Within ωB97M-V/SMD//B3LYP-D4, the second transition state (TS2) of Ge–Si bond oxidation by H2O2 in water, GeH2F–SiH3 SiGe model cluster (3 further explicit waters, etchant at 1 mol/L, multistep oxidation; at this point: Ge-O forms, Ge-Si breaks and O-O breaks) is found to have a WBI(Ge–Si_leaving) of 0.76, an IAO partial charge of the central Ge of 0.63 e, a net atomic charge of the leaving Si from IAO population analysis of 0.63 e and a Wiberg bond order (WBO) of the forming germanium–oxygen bond of 0.16.